DFT results

crystal & space group & system & theory & result \\
\hline
LaMnSi2 & Cmcm & +1% biaxial strain in the (010) plane & PBEsol & distance from Mn to its farthest first-shell neighbor 2.392 angstrom; perpendicular strain ε$_⊥$ along the (010) normal -0.785 % \\
TaCrMo4N6 & P3m1 & - & PET-OMat-S (machine-learned potential) & bulk modulus 316 GPa \\